Computed values

formula	symmetry	system	method	result
Sn₅Ag₃	No. 47	-	PET-MAD-S 1.6 (machine-learned potential)	B0 56 GPa
Sn₂Ga₃IrScY₂	No. 38	-	vdW-DF	near-Fermi-level density of states (DOS, window half-width ≈ 0.2 eV) 0.319 states/eV per atom
LaAlO	P4/nmm	+2% biaxial strain in the (001) plane	OFR2	near-Fermi-level density of states (DOS, window half-width ≈ 0.2 eV) 0.534 states/eV per atom; energy difference ΔE with respect to the unstrained lattice 5.443 meV atom⁻¹; mean in-plane stress σ∥ (positive = tensile) 2.185 GPa
In₃CuCo₄	No. 123	-	OFR2	near-Fermi-level density of states (DOS, window half-width ≈ 0.2 eV) 0.986 states/eV per atom; spin polarisation in the vicinity of the Fermi level -44.76 %; largest on-site spin moment 1.368 Bohr magnetons
TaAs2	C2/m	-1.5% uniaxial strain along [010]	PET-OMAD-S (machine-learned potential)	energy difference ΔE with respect to the unstrained lattice 1.799 meV atom⁻¹; stress along the uniaxial loading direction (positive for tension) -2.196 GPa
Al₄CuIr₂	No. 166	-	SevenNet-0 (machine-learned potential)	volume per atom 15.2 Å3/atom
ZnN₆	No. 5	+2.4% biaxial strain in the (010) plane	BLYP	calculated electronic band gap 3.61 eV
SnWTi₂	No. 63	-	DFT-PBEsol	enthalpy of formation -0.30 eV/atom
C₂₀H₁₄N₂O₈	No. 2	at 4 GPa	HSE06+D3(BJ)	calculated electronic band gap 2.57 eV
GaTl₂Cs₃O₆	No. 12	+1.5% biaxial strain in the (010) plane	DFT-PBEsol	volume per atom 17.0 Å3/atom
NpSe₂	No. 129	-	MACE-MPA-0 (machine-learned potential)	enthalpy of formation -1.07 eV/atom
In₂Pt₁₂ZrHf	No. 139	+4.5% biaxial strain in the (110) plane	DFT (LDA)	near-Fermi-level density of states (DOS, window half-width ≈ 0.4 eV) 0.489 states/eV per atom
Al₆Ag₅	No. 71	-	MS0	calculated electronic band gap 0.00 eV
Fe2NiAl2B2	Cmmm	-	DFT-PBEsol	volume per atom 9.7 Å3/atom
cubic ZrMgF₆	-	-	hybrid DFT (HSE06)	calculated electronic band gap 9.22 eV
NiPd₂CoFe₄	No. 123	-	DFT-PBEsol	calculated electronic band gap 0.00 eV